Calculated properties

r2SCAN run on VRuIrZn in P4/nmm finished: formation energy = -0.45 eV/atom
r2SCAN+rVV10 run on NbIn7S2 in P-6m2 finished: formation energy = -0.42 eV/atom
r2SCAN+rVV10 run on CsAuIBr2 in I4/mmm finished: formation energy = -0.94 eV/atom
PBE run on La5Sn3I in P6_3/mcm finished: formation energy = -0.87 eV/atom
r2SCAN run on Ni3Bi2S2 in F222 finished: formation energy = -0.27 eV/atom
PBE run on Lu2O3 in Pmma finished: formation energy = -3.42 eV/atom; vs experimental value: Lu2O3 (Ia-3): formation enthalpy -449.8 kcal/mol (298 K)
HSE06 run on MgC2 in P4_2/mnm finished: formation energy = 0.41 eV/atom; vs experimental value: formation enthalpy 21 kcal/mol (298 K)
r2SCAN+rVV10 run on NiUF6 in R-3 finished: formation energy = -3.31 eV/atom
r2SCAN run on Tb2Ir2CuBe in C2/m finished: formation energy = -0.65 eV/atom
r2SCAN run on Fe4Rh3Ir in Im-3m finished: formation energy = -0.22 eV/atom
r2SCAN run on ScCoAl in R-3m finished: formation energy = -0.40 eV/atom
r2SCAN run on In2Al5P7 in P3 finished: formation energy = -0.63 eV/atom
HSE06 run on LaBiO3 in P2_1/m finished: formation energy = -2.31 eV/atom
r2SCAN run on Cu3ScS4 in R3m finished: formation energy = -0.77 eV/atom
PBE run on LuI3 in R-3 finished: formation energy = -1.37 eV/atom; vs experimental value: formation enthalpy -548 kJ/mol, or -1.42 eV/atom (298 K)
r2SCAN run on YNiIn in P-62m finished: formation energy = -0.55 eV/atom